Calculated properties

Formula  Symmetry  Theory  Density [g cm⁻³]  Energy above the lowest-energy combination of other phases [meV/atom]  Atomisation energy per atom [eV per atom]
KNa$_{2}$Cl$_{7}$  #139  r2SCAN+rVV10  1.83  91  2.56